Computed values

Within HSE06, the gallium–tungsten complex (Ga_Hf–W_Hf) in HZO [#7] (polar orthorhombic phase, Hf and Zr in alternate (001) planes, charge -1, spin 1, about C1 symmetry, nucleus: Zr with 7 O at 2.02 to 2.31 Å, 3.41 Å from the atom with the most spin) (remark: not checked against measurements) is found to have a quadrupole coupling eQVzz/h of ⁹¹Zr of -25.4 MHz and a field-gradient asymmetry η of 0.78.
The chlorine–gallium complex (Cl_O–Ga_Zr) in monoclinic zirconium dioxide [#14] (charge -1, spin 1/2, on the O site with 3 Zr at a mean 2.09 Å, about C1 symmetry, nucleus: Zr with 7 O at 2.05 to 2.30 Å, 3.29 Å from the atom with the most spin) was studied in r²SCAN on HSE06 geometries (remark: not checked against measurements; this charge is never the stable one), where its quadrupole coupling eQVzz/h of ⁹¹Zr equals -21.6 MHz.